{"compound": "gaseous Co(NH2)⁻", "system": "quartet, anion of: amidocobalt", "method": "r2SCAN-D4//ωB97X-D3(BJ)", "remark": "the doublet is spin-contaminated, so the true gap may differ much", "electronic energy of the doublet relative to the quartet [eV]": 0.41}
{"compound": "tantalum arsenide TaAs", "space_group": "I4₁md, tetragonal", "system": "isolated 1.12 nm thick (112) slab, 10 atomic layers, unlike faces with the top one Ta-terminated", "method": "PBEsol on rescaled r2SCAN geometries", "remark": "not checked against measurements", "excess energy over the bulk crystal (0 K) [eV/atom]": 0.409, "excess energy per nominal surface area (0 K) [J/m²]": 2.14}
{"compound": "Co-Al compound CoAl", "space_group": "Pm-3m, cubic", "system": "B at a vacancy trap on the Al sublattice, B next to 8 Co and 6 Al, including the vacancy's formation, B taken from α-rhombohedral B, removed Al referred to the pure element", "method": "PBEsol on rescaled r2SCAN geometries", "remark": "not checked against measurements; run without spin, though r2SCAN would give the crystal moments", "solution energy (without zero-point energy) [eV]": 1.92}
{"compound": "InGaZnO₄ in the amorphous phase", "system": "O atom (neighbours Ga at 1.88 Å (which has 5 O), Zn at 1.93 Å (5 O), In at 2.13 Å (6 O)), defect-free, quenched sample 7", "method": "r2SCAN", "remark": "not checked against measurements; a learned potential made the glass", "initial-state O 1s binding-energy shift (relative to its element's mean in the defect-free film) [eV]": -0.89}
{"compound": "hydroxylated monoclinic ZrO₂ (-111) slab, 4.5 bridging OH per nm², 1.5 OH per nm² replaced by Cl", "system": "reaction OH(surface) + HCl(g) → Cl(surface) + H2O(g), 1.33 nm² cell", "method": "RPBE//r2SCAN+rVV10", "remark": "not checked against measurements", "mean reaction energy (from zero up to this coverage) [eV]": -0.52, "mean reaction energy (from 0.8 per nm² up to this coverage) [eV]": -0.49}
{"compound": "α-cristobalite SiO₂(101) terminated by 4.9 non-geminal single silanol groups per nm²", "system": "reaction O-Hf(C5H5)(NMe2)2* + HCOOH → O-Hf(C5H5)(NMe2)(O2CH)* + HNMe2 (co-reactant's ligand exchange; following O-H* + HfCp(NMe2)3 → O-Hf(C5H5)(NMe2)2* + HNMe2; the grafted Hf is bonded to one O of the surface), 1.63 nm² cell", "method": "HSE06-D3(BJ)//r2SCAN+rVV10", "remark": "not checked against measurements", "adsorption energy before reaction (negative if bound) [eV]": -0.40, "reaction energy (from the separated reactants to the separated products) [eV]": -0.84, "reaction energy (from the separated reactants to the separated products, at the best site found) [eV]": -0.88, "reaction energy (from the separated reactants to the adsorbed products, before desorption) [eV]": -1.30, "desorption energy of the gaseous product [eV]": 0.46}
{"compound": "dissociative electron attachment to gas-phase SnF₃(NH₂) producing SnF₃⁻ and NH₂", "method": "r2SCAN-D4//ωB97X-D3(BJ)", "remark": "not checked against measurements", "thermochemical threshold energy at 0 K [eV]": -1.12}
{"compound": "reaction Mo(N(CH3)2)3(NH2)* → Mo(HN(CH3)2)(N(CH3)2)2(NH)* on Mo/N-terminated β-Mo2N(001)", "method": "r2SCAN+rVV10//rev-vdW-DF2", "remark": "the same calculation in rev-vdW-DF2 missed its lab check; may include the slab's own magnetism", "activation barrier from the adsorbed reactant [eV]": 1.15}